Formula & Method & Remark & Result \\
\hline
amorphous (HfO2)0.591(Al2O3)0.136(ZrO2)0.273 & r2SCAN & a learned potential made the glass & static k value 18.145 \\
amorphous (Ta2O5)0.89(Al2O3)0.11 & r2SCAN+rVV10 & a learned potential made the glass & ρ 7.103 g cm⁻³; Young's modulus E 95.475 GPa; average cation coordination number 5.483; mean bond length ⟨d⟩ 1.943 Å; energy of formation from the elements -3.035 eV atom⁻¹ \\
amorphous Se75Si25 & r2SCAN+rVV10 & a learned potential made the glass & average Born effective charge of Se -0.74 e; average Born effective charge of Si 2.22 e \\
amorphous Ga12Ge26As31Se31 (at.%) & r2SCAN+rVV10 & a learned potential made the glass & harmonic specific heat at 100 K 0.221 J/g·K; harmonic specific heat at 150 K 0.270 J/g·K; harmonic specific heat at 200 K 0.294 J/g·K; harmonic specific heat at 250 K 0.307 J/g·K; harmonic specific heat at 300 K 0.314 J/g·K; harmonic specific heat at 400 K 0.322 J/g·K \\